Simulation summary

With r2SCAN, we obtain for Si at the P position (4-fold site) in RbKAuP (space group #38) (1/8 substitution) a total magnetic moment per cell of 1 μB and a largest local spin magnetic moment μ_spin of 0.194 μB.

With r2SCAN, we obtain for the (100) surface of LaFe2PN (space group Cmcm) (3.7 Å film) a surface energy γ of 1.63 J/m^2.

Calculations on the (010) surface of Ag5In2Sn2 (space group P-1) (10.2 Å film) with PBEsol yield a work function Φ of 4.11 eV.

With HSE06+D3(BJ), we obtain for Ti at the Cu position in CuSiO3 (copper(II) metasilicate) (space group #51) (1/6 substitution) (remark: not the ground state) a calculated energy of the lowest unoccupied state relative to the highest occupied state of 0.017 eV, a total magnetic moment per cell of 5 μB and a largest local spin magnetic moment μ_spin of 0.746 μB.